Calculated properties

Hf3 N2 Ti1 (No. 6); r2SCAN; average surface energy of the equilibrium crystal shape 2.236 J m-2; Wulff area fraction of the main facet family 27 %; ECS flatness 1.07; elongation of the Wulff shape 1; sphericity of the Wulff shape 0.94; formation energy of a 5 nm nanoparticle -1.094 eV per atom
NaCa9Ti9TaSi10O50 (P1); r²SCAN+U; shear modulus G 74 GPa; tensile modulus 187 GPa
O6 S1 Sb2 (No. 15), start: r²SCAN; G₀W₀@r²SCAN; smallest direct energy gap from single-shot GW with r²SCAN orbitals and eigenvalues 5.62 eV; difference between the direct and fundamental band gaps (G0W0 from r2SCAN) 0.13 eV
Lu2 S1 Se2 (0001) surface (No. 166); r²SCAN+rVV10; ionisation potential from a semi-local functional 6.79 eV; electron affinity χ from a semilocal functional 5.02 eV
Cu2 Se2 Si1 Te1 (No. 44); r2SCAN; calculated energy gap 0.3 eV
N2 O1 Si2 (No. 36), As substitutional on Si; the study of a defect in HSE06 (with r²SCAN's lattice and size correction); depth of the defect donor level from the conduction band edge (HSE06 hybrid functional) 2.96 eV; defect acceptor ionization energy EA − EV calculated with HSE06 3.63 eV; distance of the deepest charge transition level from the closer band edge, calculated with HSE06 2.96 eV
Cu2 Ge1 Te3 (No. 44); r²SCAN+rVV10; lowest formation energy of an AB + BA antisite defect pair 0.96 eV
Tl2ZnSnTe4 (I-42m); r²SCAN+rVV10; heat of formation -0.4 eV per atom
I1 S8 Si2 Tb3 (No. 15); r²SCAN+rVV10; heat of formation -1.7 eV per atom
alpha-CuAlCl4; r2SCAN; heat of formation -1.4 eV per atom
Al2 N1 Zr3 (100) surface (No. 213); r2SCAN; surface energy per unit area 2.0 J m-2
La1 Pt2 Zn4 (100) surface (No. 136); r2SCAN; r2SCAN energy change on adsorption of H2 without dissociation -0.09 eV